r²SCAN run on BaSr(SO3)2 (#15) finished: elastic stiffness constant C11 = 75.3 GPa, elastic stiffness constant C12 = 43.9 GPa, elastic stiffness constant C13 = 27.3 GPa, elastic stiffness constant C22 = 99.1 GPa, elastic stiffness constant C23 = 28.1 GPa, elastic stiffness constant C33 = 81.9 GPa
r²SCAN run on NiRu3Ga4 (#47) finished: imaginary dielectric function ε_2 (interband only) at 0.5 eV = 48, imaginary dielectric function ε_2 (interband only) at 0.75 eV = 30, imaginary dielectric function ε_2 (interband only) at 1 eV = 19, imaginary dielectric function ε_2 (interband only) at 1.25 eV = 13, imaginary dielectric function ε_2 (interband only) at 1.5 eV = 15, imaginary dielectric function ε_2 (interband only) at 2 eV = 15
r²SCAN run on CaPtGaAl2 (#107) finished: elastic stiffness constant C11 = 139 GPa, elastic stiffness constant C12 = 38.4 GPa, elastic stiffness constant C13 = 73.1 GPa, elastic stiffness constant C33 = 153 GPa, elastic stiffness constant C44 = 41.5 GPa, elastic stiffness constant C66 = 38.6 GPa
r²SCAN run on Ca3YAl8 (#156) finished: colour parameter L* = 80, CIE 1976 a* coordinate = -1, CIELAB b* = -1, chroma (C*_ab) = 1
r²SCAN run on TiNb2Pd8 (#12) finished: electric field gradient V_zz at Ti = -1.76 ×10²¹ V/m², titanium electric field gradient (EFG) asymmetry parameter = 0.64, unsigned quadrupole coupling constant (QCC) of Ti = 10.5 MHz, highest pure quadrupole resonance frequency of titanium = 2.15 MHz, electric field gradient V_zz at Nb = 1.72 ×10²¹ V/m², niobium electric field gradient (EFG) asymmetry parameter = 0.21
r²SCAN run on κ-Co3AlC (#221) finished: colour parameter L* = 77, CIE 1976 a* coordinate = 2, CIELAB b* = 5, chroma (C*_ab) = 6
r2SCAN+rVV10 run on BaSrRh2Ge2 (P4mm) (remark: metallic, and in good metals electrons carry most of the heat) finished: bulk/shear modulus ratio = 1.37, compressional wave velocity = 3.31 km/s, shear wave velocity = 2.01 km/s, mean sound velocity v_m = 2.22 km/s, T_D = 222 K, minimum phonon thermal conductivity = 0.46 W/mK
r2SCAN+rVV10 run on Y3PTe2 (#12) finished: 450 nm reflectance = 24 %, 550 nm reflectance = 24 %, 633 nm reflectance = 20 %, 650 nm reflectance = 21 %
r²SCAN run on SrAt2·2H2O (C2/c) finished: O–H nearest-neighbor distance = 0.98 Å, Sr–O nearest-neighbor distance = 2.71 Å, H–At nearest-neighbor distance = 2.73 Å
r²SCAN run on Ca4Pd4Si3 (#15) finished: DOS at the Fermi level = 0.35 per eV per atom
HSE06 run on NaScS2 (R-3m) finished: calculated E_g^dir = 3.68 eV, calculated E_gap with SO coupling = 2.71 eV
r²SCAN run on Ca3Pt2Ge4 (#12) finished: elastic stiffness constant C44 = 32.1 GPa, elastic stiffness constant C55 = 40.0 GPa, elastic stiffness constant C66 = 41.1 GPa, elastic stiffness constant C15 = 4.0 GPa, elastic stiffness constant C25 = -14.2 GPa, elastic stiffness constant C35 = -16.7 GPa
r2SCAN+rVV10 run on La7SbSe5 (#63) finished: average Bader volume of La = 25.8 Å³, average Bader volume of Sb = 44.8 Å³, average Bader volume of Se = 32.6 Å³
r²SCAN run on Ta4GaC2S (P-6m2) finished: (ρλ)_max (worst transport axis) = 58.6 ×10⁻¹⁶ Ω m²
r²SCAN run on Lu7YO12 (#24) finished: Bader partial charge averaged over Lu sites = 2.18 e, Bader partial charge averaged over Y sites = 2.21 e, Bader partial charge averaged over O sites = -1.46 e
r2SCAN+rVV10 run on RbCdAsCl6 (P312) finished: electric field gradient V_zz at As = 0.049 ×10²¹ V/m², arsenic electric field gradient (EFG) asymmetry parameter = 0.00, unsigned quadrupole coupling constant (QCC) of As = 0.367 MHz, highest pure quadrupole resonance frequency of arsenic = 0.183 MHz, electric field gradient V_zz at Cl = 11.1 ×10²¹ V/m², chlorine electric field gradient (EFG) asymmetry parameter = 0.89
r2SCAN+rVV10 shifted to the HSE06 gap run on BiAsS3 (#62) finished: calculated onset–gap separation (E_onset − E_gap) = 0.23 eV, direct optical absorption onset E_onset at 10 μm⁻¹ = 1.95 eV, direct-transition absorption coefficient α(589 nm) = 12 per μm, η_max of an ideal 0.5 μm thick solar cell (direct transitions only) = 25.8 %
r²SCAN run on Ti2PtN (#166) finished: colour parameter L* = 75, CIE 1976 a* coordinate = 8, CIELAB b* = -1, chroma (C*_ab) = 8
r2SCAN+rVV10 shifted to the HSE06 gap run on K3ReCl7 (#8) finished: n(589 nm) at 15° from c = 1.79, refractive index at 589 nm in a direction 32° from the a axis = 1.80, refractive index at 589 nm for light polarized along b = 1.82
r²SCAN run on Ni8In2As (P4/mmm) finished: net magnetic moment μ = 0.0 Bohr magnetons per atom
r2SCAN with spin–orbit coupling run on ordered Hf0.25Zr0.75Se2 (#166) finished: spin-orbit splitting energy Δ_0 of the valence band = 0.48 eV, spin splitting ΔE_VB = 0.00 meV, linear-in-k valence-band spin-splitting parameter = 0.00 eV Å, magnitude of the conduction-band spin splitting = 0.00 meV, conduction-band spin-splitting coefficient α = 0.00 eV Å
HSE06 run on Rb2ReBr4F2 (C2/m) finished: calculated VBM–CBM gap = 2.8 eV
HSE06 run on LiSrTiF6 (#9) finished: calculated E_g^dir = 3.40 eV
r²SCAN run on ordered Na0.5Li0.5H (#166) finished: electron density-of-states effective mass = 1.8 mₑ, N_c at 300 K = 5.9e+19 cm^-3, energy offset of the second conduction band from the first = 0.12 eV, hole effective mass = 1.2 mₑ, density-of-states mass m_d* for holes = 11 mₑ, hole effective density of states (Nv) at 300 K = 9.2e+20 cm^-3
r²SCAN run on Sr2CrRuO6 (#12) finished: Curie temperature (Tc) = 546 K, T_MFA = 765 K, Curie-Weiss temperature θ_CW = -825 K, bandwidth of the spin-wave dispersion = 155 meV
r2SCAN+rVV10 run on Ag2CdGeTe2Se2 (#42) finished: elastic stiffness constant C11 = 69.0 GPa, elastic stiffness constant C12 = 31.2 GPa, elastic stiffness constant C13 = 42.7 GPa, elastic stiffness constant C22 = 72.4 GPa, elastic stiffness constant C23 = 42.8 GPa, elastic stiffness constant C33 = 60.5 GPa
r²SCAN run on Ba2Pt4CuGa3 (#115) finished: unsigned quadrupole coupling constant (QCC) of Cu = 3.86 MHz, highest pure quadrupole resonance frequency of copper = 1.93 MHz
r²SCAN run on NiGeTe (Pmn21) finished: bare Drude plasma energy = 3.74 eV, minimum principal-axis bare plasma energy ħω_p,min = 3.05 eV, lowest volume plasmon energy E_p = 18.42 eV, solar energy absorption of an opaque layer = 42 %, visible light transmittance of a 10 nm film = 14 %, spectral width of the indefinite-permittivity range = 0.00 eV
r2SCAN+U run on ZnCrO3 (#15) finished: elastic stiffness constant C44 = 91.0 GPa, elastic stiffness constant C55 = 44.5 GPa, elastic stiffness constant C66 = 30.5 GPa, elastic stiffness constant C15 = 13.0 GPa, elastic stiffness constant C25 = 27.1 GPa, elastic stiffness constant C35 = -10.7 GPa
r²SCAN run on Ti6MoIr5 (#65) finished: PDOS(E_F) of titanium 3d orbitals per eV per atom of Ti = 0.76, PDOS(E_F) of molybdenum 4d orbitals per eV per atom of Mo = 0.15, PDOS(E_F) of iridium 5d orbitals per eV per atom of Ir = 0.40
r²SCAN run on Cs2CoS2 (#72) finished: T_MFA = 404 K, Curie-Weiss temperature θ_CW = -387 K, bandwidth of the spin-wave dispersion = 76 meV, maximum magnon velocity v_max = 37 km/s, minimum magnon velocity v_min = 2.5 km/s
r²SCAN run on Sr3Cu4Al2 (#12) finished: imaginary dielectric function ε_2 (interband only) at 0.5 eV = 78, imaginary dielectric function ε_2 (interband only) at 0.75 eV = 46, imaginary dielectric function ε_2 (interband only) at 1 eV = 33, imaginary dielectric function ε_2 (interband only) at 1.25 eV = 27, imaginary dielectric function ε_2 (interband only) at 1.5 eV = 19, imaginary dielectric function ε_2 (interband only) at 2 eV = 10